RPBE run on 3-atom tin nucleus on the clean TiC(100) surface, lowest-lying isomer found, unreacted with the support (remark: the same calculation in r2SCAN+rVV10 missed its lab check) finished: binding energy per atom against isolated adatoms (positive if bound) = 0.77 eV, energy to detach one atom as an isolated adatom = 1.12 eV, binding energy per atom against free atoms (positive if bound) = 2.92 eV
HSE06+D3(BJ)//r2SCAN+rVV10 run on 6-atom titanium nucleus on the clean GaN(10-10) surface, lowest-lying isomer found, unreacted with the support (remark: the same calculation in r2SCAN+rVV10 missed its lab check; the intact adatom is only metastable; a larger cell may hold a lower, longer shape; rests on an intact structure that is metastable against reacting with the surface) finished: binding energy per atom against isolated adatoms (positive if bound) = 0.09 eV
PBEsol run on a 2-atom Re cluster on Si(100)-(2×1), with one H on each dimer atom, lowest form found, including any reaction with the surface (remark: the same calculation in r2SCAN+rVV10 missed its lab check; an atom lies within the surface; includes the cost of raising sunken adatoms to the surface; it reacts with the surface, and a lower structure may well be missing) finished: binding energy per atom against isolated adatoms (positive if bound) = 0.28 eV
r2SCAN+rVV10 run on Nb cluster with 4 atoms on Cu(100), lowest-lying isomer found, unreacted with the support (remark: this method missed its lab check) finished: binding energy per atom against isolated adatoms (positive if bound) = 1.72 eV, energy to detach one atom as an isolated adatom = 2.72 eV, energy per atom relative to the bulk metal = 1.32 eV, binding energy per atom against free atoms (positive if bound) = 5.44 eV, energy to split into adsorbed clusters of 2 and 2 atoms = 2.29 eV